Simulation summary

formula  system  functional  remark  isotropic 73Ge hyperfine parameter at the most spin-polarized atom in charge state -1 [MHz]
near-interfacial oxygen vacancy in the GeO2/Ge(001) system  within a-GeO2, 4.8 Å beyond interface 1, first shell of 2 Ge  hybrid DFT (HSE06)  one site in one model; this method missed its lab check  -653.8